Computed values

When Te on As's site next to a vacancy of As in zinc-blende AlAs in F-43m (charge 0, atom: Te with 4 Al at 2.67 to 3.10 Å, part of the defect) is calculated with PBEsol ΔSCF on r2SCAN geometries (remark: such values missed their lab check, which had only other elements; one k-point can split like atoms by about 0.3 eV), the Te 3d core-level binding energy shift relative to substitutional Te on the As site in charge state +1 is -0.53 eV.